Computed values

formula; symmetry; method; result; observed
Ba2 Cd9 Li8; R-3m; r²SCAN; "D_calc 4.94 g/cm^3; E_compound − E_competing phases 41 meV atom⁻¹; cohesive energy per atom 1.61 eV/atom; total DOS at the Fermi energy 0.49 per eV per atom"; -
Cr2 F6 Hg1; Fd-3m; r²SCAN+U; "D_calc 5.16 g/cm^3; E_compound − E_competing phases 53 meV atom⁻¹"; -
boron triiodide; P6_3/m; r²SCAN; "D_calc 3.82 g/cm^3; cohesive energy per atom 2.58 eV/atom"; density 3.96 g/cm³ (298 K), cohesive energy 2.38 eV per atom (heats of formation)
potassium tetrachloromanganate(II); P2_1/m; r²SCAN+U+rVV10; "D_calc 2.27 g/cm^3; E_compound − E_competing phases 50 meV atom⁻¹"; -
O4 Pa2 S1; R-3m; r²SCAN; "D_calc 9.65 g/cm^3; E_compound − E_competing phases -12 meV atom⁻¹; cohesive energy per atom 7.31 eV/atom"; -
Cs2 Li1 Rb1 Sn4; Cmcm; r²SCAN; "D_calc 3.80 g/cm^3; E_compound − E_competing phases 29 meV atom⁻¹; cohesive energy per atom 2.47 eV/atom"; -
Cs2 S3 Te1 Zn3; Cc; r²SCAN+rVV10; "D_calc 4.62 g/cm^3; E_compound − E_competing phases 30 meV atom⁻¹; cohesive energy per atom 3.12 eV/atom"; -
chalcopyrite silver indium telluride; -; r²SCAN; "D_calc 5.82 g/cm^3; E_compound − E_competing phases -45 meV atom⁻¹"; density 6.12 g/cm³ (chalcopyrite, X-ray)
Bi1 Li1 Te2; I4_1/amd; r²SCAN+rVV10; "D_calc 6.61 g/cm^3; E_compound − E_competing phases 47 meV atom⁻¹; cohesive energy per atom 2.86 eV/atom"; -
ZrIn3; I4/mmm; r²SCAN; "D_calc 8.12 g/cm^3; E_compound − E_competing phases -12 meV atom⁻¹; cohesive energy per atom 3.55 eV/atom; total DOS at the Fermi energy 0.28 per eV per atom"; -
beryllium chromite; Fd-3m; r²SCAN+U; "D_calc 4.74 g/cm^3; E_compound − E_competing phases 64 meV atom⁻¹"; BeCr2O4 (Pnma): density 4420 kg/m³
MgB4; Pnma; r²SCAN; "D_calc 2.52 g/cm^3; cohesive energy per atom 5.47 eV/atom"; density 2.495 g/cm³ (pycnometry)
F6 Li1 Mn1 V1; P4_2nm; r²SCAN; "D_calc 3.62 g/cm^3; E_compound − E_competing phases -4 meV atom⁻¹; cohesive energy per atom 4.78 eV/atom"; F6 Li1 Mn1 V1 (trigonal, LiMnGaF6 type, P321): density 3.705 g/cm³ (X-ray density)
Br8 Mg1 Sn1 Th1; I-4; optB86b-vdW; "D_calc 4.88 g/cm^3; E_compound − E_competing phases 68 meV atom⁻¹"; -
Li1 Mo2 O4; P-1; r²SCAN+rVV10; "D_calc 5.91 g/cm^3; cohesive energy per atom 5.68 eV/atom"; -
anticuprite Cd(CN)2; -; r²SCAN; "D_calc 2.07 g/cm^3; E_compound − E_competing phases 355 meV atom⁻¹; cohesive energy per atom 4.84 eV/atom"; density 2.23 g/cm³ (cubic)
B3 F1 O4; Pca2_1; r²SCAN; "D_calc 2.90 g/cm^3; E_compound − E_competing phases 15 meV atom⁻¹; cohesive energy per atom 6.46 eV/atom"; -
Cu1 O6 Pr2 Tl1; P2_1/c; r²SCAN; "D_calc 8.09 g/cm^3; E_compound − E_competing phases 72 meV atom⁻¹"; -
H2 Lu2 Se1 Te1; Pmc2_1; rev-vdW-DF2; "D_calc 9.22 g/cm^3; E_compound − E_competing phases 19 meV atom⁻¹"; -
Bi3 Ga1 O6; R3; r²SCAN+rVV10; "D_calc 9.21 g/cm^3; E_compound − E_competing phases 124 meV atom⁻¹; cohesive energy per atom 4.17 eV/atom"; -
Al11 Tc4; P-1; r²SCAN; "D_calc 5.27 g/cm^3; E_compound − E_competing phases 74 meV atom⁻¹; cohesive energy per atom 4.74 eV/atom; total DOS at the Fermi energy 0.38 per eV per atom"; -
Mo2 Re1 V1; Immm; r²SCAN; "D_calc 12.08 g/cm^3; E_compound − E_competing phases 42 meV atom⁻¹; cohesive energy per atom 6.05 eV/atom; total DOS at the Fermi energy 0.51 per eV per atom"; -
Co2 La3 O7; Imm2; r²SCAN+U; "D_calc 6.98 g/cm^3; E_compound − E_competing phases 32 meV atom⁻¹; total DOS at the Fermi energy 0.11 per eV per atom"; -
KOH·H2O; Cmc21; r²SCAN+rVV10; "D_calc 2.01 g/cm^3; E_compound − E_competing phases 27 meV atom⁻¹; cohesive energy per atom 3.58 eV/atom"; -